[r2SCAN meta-GGA] monazite-type LaVO4, Ca on the La site, 1 in 4: total magnetic moment per cell = 1 Bohr magnetons, largest single-site spin moment (m_max) = 0.174 Bohr magnetons
[DFT-LDA] magnesium zirconium oxide (MgZrO3) (R-3), Al on the Mg site, 1 in 8: total magnetic moment per cell = 0.999 Bohr magnetons, largest single-site spin moment (m_max) = 0.235 Bohr magnetons
[r2SCAN meta-GGA] hcp Ni, Sn at a substitutional site, 1 in 36 (remark: doubtful): total magnetic moment per cell = 22.27 Bohr magnetons
[optPBE-vdW] ilmenite-type ZnSiO3, Cr on the Si site, 1 in 8: total magnetic moment per cell = 2.001 Bohr magnetons, largest single-site spin moment (m_max) = 1.983 Bohr magnetons
[TASK] 6H-ZnS, Ti on the Zn site (site 1 of 3), 1 in 18: total magnetic moment per cell = 2 Bohr magnetons, largest single-site spin moment (m_max) = 1.409 Bohr magnetons
[BEEF-vdW] cesium rubidium thallium iodide (CsRbTl2I4) (P2/m), Sr on the Cs site, 1 in 4 (remark: doubtful: the moment doesn't fit the electron count, so bands are partly filled on this k-mesh): total magnetic moment per cell = 0.667 Bohr magnetons, largest single-site spin moment (m_max) = 0.096 Bohr magnetons
[r2SCAN meta-GGA] La3YO6 (R-3), Zr substituting for La, 1 in 12: total magnetic moment per cell = 1 Bohr magnetons, largest single-site spin moment (m_max) = 0.056 Bohr magnetons
[DFT-LDA] scandium aluminum nitride (ScAl4N5) (I-4m2), neutral Al self-interstitial, 50-atom cell (remark: doubtful): total magnetic moment per cell = 0.000 Bohr magnetons, largest single-site spin moment (m_max) = 0.000 Bohr magnetons
[r²SCAN+rVV10] chalcopyrite CdGeP2, Sc on the Cd site, 1 in 8 (remark: doubtful: the moment doesn't fit the electron count, so bands are partly filled on this k-mesh): total magnetic moment per cell = 0.704 Bohr magnetons, largest single-site spin moment (m_max) = 0.237 Bohr magnetons
[DFT (PBEsol)] B3 BeSe, Pt on the Be site, 1 in 27: total magnetic moment per cell = 2 Bohr magnetons, largest single-site spin moment (m_max) = 0.725 Bohr magnetons
[DFT-LDA] AgCrO3F (C2/m), N on the O site (1-fold site), 1 in 12: total magnetic moment per cell = 1 Bohr magnetons, largest single-site spin moment (m_max) = 0.447 Bohr magnetons
[optB88-vdW] stannite Cu2ZnSnSe4, Re on the Sn site, 1 in 5 (remark: doubtful: the moment doesn't fit the electron count, so bands are partly filled on this k-mesh): total magnetic moment per cell = 1.11 Bohr magnetons, largest single-site spin moment (m_max) = 0.652 Bohr magnetons
[r2SCAN meta-GGA] MgZnSSe (Cm), P on the Se site (next to 4 Zn), 11.1% P (remark: doubtful): total magnetic moment per cell = 1 Bohr magnetons
[r2SCAN meta-GGA] delafossite CuInO2 (R-3m), Ge substituting for O, 1 in 26: total magnetic moment per cell = 2 Bohr magnetons, largest single-site spin moment (m_max) = 0.271 Bohr magnetons
[r²SCAN+D3(BJ)] BaMgS2O8 (R-3), vanadium on the S site, 25% V: total magnetic moment per cell = 1 Bohr magnetons, largest single-site spin moment (m_max) = 0.306 Bohr magnetons
[r²SCAN+rVV10] ε-FeSi (P213), Sc substituting for Fe, 1 in 32 (remark: doubtful: the moment doesn't fit the electron count, so bands are partly filled on this k-mesh): total magnetic moment per cell = 28.5 Bohr magnetons, largest single-site spin moment (m_max) = 1.858 Bohr magnetons
[rVV10] CoTeBr (Pmmn), neutral missing Br atom, 24-atom cell (remark: doubtful): total magnetic moment per cell = 0.156 Bohr magnetons
[r2SCAN meta-GGA] magnesium cadmium zinc oxide (Mg3Cd2Zn3O8) (P3m1), neutral missing Mg atom (site 1 of 3), 48-atom cell: total magnetic moment per cell = 2 Bohr magnetons, largest single-site spin moment (m_max) = 0.314 Bohr magnetons
[r2SCAN meta-GGA] Cu2MnSiS4 (Pmn21), neutral Si-on-Cu antisite, 32-atom cell: total magnetic moment per cell = 19 Bohr magnetons, largest single-site spin moment (m_max) = 4.331 Bohr magnetons
[HSE06 hybrid DFT] vacancy-ordered double perovskite Rb2PtCl6 (Fm-3m), Sr on the Rb site, 1 in 8 (remark: doubtful): total magnetic moment per cell = 0.250 Bohr magnetons, largest single-site spin moment (m_max) = 0.037 Bohr magnetons
[TASK] Ag2CO3 (P2_1/m), Mo on the Ag site, 1 in 12: total magnetic moment per cell = 5.01 Bohr magnetons, largest single-site spin moment (m_max) = 3.371 Bohr magnetons
[AK13] Ca8AuBi5 (I-4), neutral Bi vacancy (site 1 of 2), 28-atom cell: total magnetic moment per cell = 3.002 Bohr magnetons, largest single-site spin moment (m_max) = 0.101 Bohr magnetons
[r²SCAN+D3(BJ)] zirconium sulfide (ZrS3) (P2_1/m), Al on the S site (site 2 of 3), 1 in 36 (remark: doubtful): total magnetic moment per cell = 0.004 Bohr magnetons, largest single-site spin moment (m_max) = 0.070 Bohr magnetons
[TASK] Cd2MnSbO6 (C2/m), Hg on the Cd site, 1 in 8 (remark: not the ground state): total magnetic moment per cell = 16 Bohr magnetons, largest single-site spin moment (m_max) = 3.882 Bohr magnetons
[DFT (PBEsol)] ZnReF6 (R-3), Ag substituting for Zn, 1 in 4: total magnetic moment per cell = 11 Bohr magnetons, largest single-site spin moment (m_max) = 1.704 Bohr magnetons
[optB88-vdW] calcium iridium oxide (Ca4IrO6) (R-3c), Sb on the Ir site, 1 in 4: total magnetic moment per cell = 2 Bohr magnetons, largest single-site spin moment (m_max) = 0.527 Bohr magnetons
[DFT (PBEsol)] Ag3PS4 (Pmn2_1), Co on the Ag site (site 2 of 2), 1 in 12: total magnetic moment per cell = 2 Bohr magnetons, largest single-site spin moment (m_max) = 1.589 Bohr magnetons
[DFT (PBEsol)] cesium strontium fluoride (CsSrF3) (P4/mbm), neutral missing Sr atom, 30-atom cell: total magnetic moment per cell = 0.000 Bohr magnetons, largest single-site spin moment (m_max) = 0.473 Bohr magnetons
[HSE06+D3(BJ)] InSiTe3 (P-31m), Mn on the Te site, 1 in 18: total magnetic moment per cell = 3 Bohr magnetons, largest single-site spin moment (m_max) = 4.218 Bohr magnetons
[r²SCAN+rVV10] trirutile NiTa2O6, Ge on the Ni site, 1 in 4: total magnetic moment per cell = 6 Bohr magnetons, largest single-site spin moment (m_max) = 1.692 Bohr magnetons
[OFR2] lanthanum zirconium oxide (La2Zr2O7) (Fd-3m), Au on the Zr site, 1 in 8: total magnetic moment per cell = 1 Bohr magnetons, largest single-site spin moment (m_max) = 0.337 Bohr magnetons
[r²SCAN+rVV10] hafnium zirconium titanium sulfide (Hf2ZrTiS8) (P3m1), neutral missing S atom (site 1 of 8), 36-atom cell (remark: doubtful: the moment doesn't fit the electron count, so bands are partly filled on this k-mesh): total magnetic moment per cell = 1.544 Bohr magnetons, largest single-site spin moment (m_max) = 0.279 Bohr magnetons